Compound, Space group, System, Theory, Remark, Result
rhombohedral TlAgMnSnCl₆, R3, -, MACE-MPA-0 (machine-learned potential), -, E_form -1.02 eV atom⁻¹
rhombohedral In₃Ga₄P₃Sb₄, R3m, under 6 GPa, SevenNet-0+D3(BJ) (machine-learned potential), -, volume 24.6 A^3/atom
tetragonal CaAg₂GeS₄, I4̄2m, "[001] axis strained by -1.5%, remaining dimensions unchanged", DFT-HSE06, -, "theoretical Eg^dir 1.739 eV; strain energy Es 1.194 meV/atom; σ (uniaxial, tension positive) -1.076 GPa"
tetragonal TiCrFe₂Ir₂Al₂, P4̄m2, -, DFT-PBEsol, not the ground state, mean density of states in a window of roughly ±0.2 eV centred on EF 0.555 states/eV per atom; near-EF spin polarization 88.36 %; maximum atom-resolved spin moment 2.022 μ_B; magnetocrystalline anisotropy energy (positive for an easy axis) -0.136 meV/atom; uniaxial magnetocrystalline anisotropy constant Ku (positive for easy axis) -1.718 MJ/m³; local orbital moment on the most magnetic species -0.001 μ_B